DFT results

Within mBJ, Ca3SbAs (Pnma) is found to have a calculated offset of the smallest direct gap above E_g from the modified Becke–Johnson (mBJ) potential of 0.00 eV.
spinel MgY2Te4 was studied in mBJ, where its calculated offset of the smallest direct gap above E_g from the modified Becke–Johnson (mBJ) potential equals 0.00 eV.
ThBaS3 (Pnma, #62) was studied in mBJ, where its calculated offset of the smallest direct gap above E_g from the modified Becke–Johnson (mBJ) potential equals 0.06 eV.